Calculated properties

Task: estimate the SevenNet-l3i5 (machine-learned potential) result for Pb2SrHfO6 in Fm-3m (remark: without LO-TO splitting).
Answer: highest Γ-point phonon frequency 683 1/cm

Task: estimate the r2SCAN meta-GGA result for tetragonal zirconium oxide sulfide (uniaxial [110] strain of -3%, laterally clamped) (remark: without LO-TO splitting).
Answer: highest Γ-point phonon frequency 622 1/cm